| crystal | space group | system | method | remark | average electron effective mass [m_e] |
|---|---|---|---|---|---|
| monoclinic HBiSe2O6 | Cc | sheet, 1L | r2SCAN+D3(BJ) | - | 1.89 |
| monoclinic Mg3CdSn2O8 | Pm | - | PBEsol | - | 0.27 |
| monoclinic CsAlTe2 | C2/c | - | PBEsol | - | 0.76 |
| rhombohedral Nb2Mo2O11 | R-3m | - | optB86b-vdW | - | 0.65 |
| HgZn2Te3 | Cc | - | HSEsol | - | 0.08 |
| tetragonal Ag2WSe4 | I-42m | sheet, 1L | rVV10 | - | 1.99 |
| Pd2Ge2S4TeSe | Cm | - | rev-vdW-DF2 | doubtful: two programs disagree under rev-vdW-DF2 | 0.33 |
| monoclinic Bi2Sb2STe5 | P2/m | - | HSE06+D3 | - | 0.11 |
| trigonal InGeTe3 | P-31m | sheet, thickness of 2 layers | SG4 | - | 0.08 |
| monoclinic HfZrMo4O16 | C2 | - | r2SCAN | - | 1.63 |
| monoclinic Na2CdSiSe2S2 | C2 | - | PBEsol | - | 0.23 |
| ZrTeS4 | P2/m | sheet, 1 layer | EV93 | doubtful | 0.52 |
| tetragonal Fr2MoOCl5 | I4mm | - | BEEF-vdW | - | 2.53 |
| Be2Zn2TeS3 | Cm | - | HSE06 | doubtful | 0.39 |
| Lu5Sc3C6 | P1 | - | AM05 | doubtful: the result may have an error that comes from the set-up or the analysis | 0.27 |
| rhombohedral Cs2K2CdAsP | R3m | - | mBEEF | - | 0.33 |
| monoclinic LiH2N | C2/c | sheet, thickness of 3 layers | HISS | - | 0.70 |
| monoclinic MoPt2S5Te | Cm | - | r2SCAN+rVV10 | doubtful | 0.32 |
| LaScAs2Te2 | Pmn21 | - | r2SCAN | doubtful | 0.37 |
| trigonal RaSb2O6 | P-31m | - | HSEsol | - | 0.37 |
| orthorhombic MgAlInTe4 | Ama2 | - | PBEsol | - | 0.16 |
| SrAgTaS4 | P21/m | - | r2SCAN | - | 1.33 |
| monoclinic LiCrBr4 | P2/m | sheet, 1L | LDA+U | - | 1.02 |
| tetragonal SnGeSe4 | P-42c | - | r2SCAN | - | 0.19 |
| GaAlSb2 | I-42d | - | LDA | - | 0.04 |
| CoTeMoO6 | P21212 | sheet, 2 layers | HSE06 | not the ground state | 1.04 |
| HgN2 | C2/m | - | LDA | - | 0.14 |
| triclinic SiCO4 | P1 | - | WC | - | 1.21 |
| rhombohedral MgI2 | R-3m | sheet, 1L | HSE06+D3 | - | 0.38 |
| monoclinic SnGe2SiSe8 | P2 | - | r2SCAN | - | 0.80 |
| Te2As2S | R-3m | sheet, 3 layers | rVV10 | - | 0.08 |
| rhombohedral MgCN2 | R-3m | - | LDA | - | 0.93 |